Computed values

We ran DFT (r2SCAN) on 3R-CaSi2(10-11) (No. 166) (19.4 Å film) (remark: doubtful: it includes the strain energy of another functional's geometry) and found that its γ_surf is 1.04 J/m^2.